Crystal & Symmetry & System & Method & Result & experimental value \\
\hline
magnesite (MgCO₃) & No. 167 & - & the RPA on formation and cohesion (on r2SCAN's orbitals) & cohesive energy in the random-phase approximation 5.41 eV atom⁻¹; RPA-calculated E_form -2.24 eV atom⁻¹ & cohesive energy = 2707.7 kJ/mol, or 5.6127 eV per atom (298.15 K, atomisation enthalpy at 298 K), formation enthalpy = -1095.8 kJ/mol (298 K) \\
pyrochlore In₂Ir₂O₇ & - & - & r2SCAN & bulk modulus B 217 GPa & - \\
Mg1 O3 Zr1 & No. 148 & - & HSE06 & computed band gap 6.23 eV & - \\
CaCuBi & F-43m & - & r2SCAN & net spin moment 0.00 μ_B/atom & - \\
B1 Fe6 Si2 & No. 189 & - & r2SCAN & bulk modulus B 208 GPa & - \\
Al1 Hf2 Si2 & No. 55 & - & r2SCAN & modulus of rigidity (G) 81.8 GPa; Young modulus 206 GPa & - \\
Ge1 Ho1 Ni1(201) & No. 62 & no spin & r2SCAN & surface energy γ 1.50 J m-2 & - \\
Ge1 S1 Se1 & No. 14 & - & HSE06 & computed direct band gap 3.07 eV & - \\